DFT results

free-standing (101) slab of tetragonal (P42/nmc) Hf0.5Zr0.5O2 with 6 cation layers, indexed with a 3.6 × 3.6 × 5.2 Å unit cell, Hf and Zr alternating plane by plane, unpassivated faces, 2 Lu at Hf sites plus 1 vacant O site per 45 Å² cell, dopants in the next-to-outermost cation layer | PBEsol on r2SCAN+rVV10 geometries (remark: not checked against measurements) | solution energy (taking up bixbyite Lu2O3 and giving off monoclinic HfO2): -0.601 eV per Lu | change on doping in the vacuum-level step (face near the dopants minus far face): -0.94 eV
a free-standing (0001) film of 6 cation layers cut from hexagonal (P-3m1) La2O3, indexed on a 3.9 × 3.9 × 6.1 Å cell, 2×2 cell, bare, doped with 1 Lu for La per 53 Å² cell, dopants in the middle layers | PBEsol on r2SCAN+rVV10 geometries (remark: not checked against measurements) | solution energy (taking up bixbyite Lu2O3 and giving off hexagonal La2O3): 0.688 eV per Lu | magnitude of the change on doping in the vacuum-level step: 0.22 eV
a free-standing (0001) film of 7 cation layers cut from wurtzite (P63mc) AlN, 2×2 cell, with 3 × (OH⁻ added on the positive face and H⁺ added on the negative face), doped with 1 Lu for Al per 33 Å² cell, dopants in the outermost cation layer at the polarization's positive face | r2SCAN on r2SCAN+rVV10 geometries (remark: not checked against measurements; includes a lasting rearrangement of the host) | solution energy (taking up rock-salt LuN and giving off wurtzite AlN): -1.035 eV per Lu
M-phase (P21/c) ZrO2 (-111) film with 6 layers of metal ions and vacuum on both sides, Lu-doped in the first subsurface cation layer, 2 Lu on Zr sites and 1 oxygen vacancy per 44 Å², unpassivated | r2SCAN on r2SCAN+rVV10 geometries (remark: not checked against measurements; includes a move of the O vacancy to the surface) | solution energy (taking up bixbyite Lu2O3 and giving off monoclinic ZrO2): 0.194 eV per Lu | change on doping in the vacuum-level step (face near the dopants minus far face): -0.71 eV